DFT results

We ran DFT-r2SCAN on thallium(I) borohydride (space group P4/nmm) and found that its differential Raman cross-section per unit volume of the most intense peak between 1800 and 2800 cm⁻¹ is 1032.2 10⁻⁹ per cm and steradian.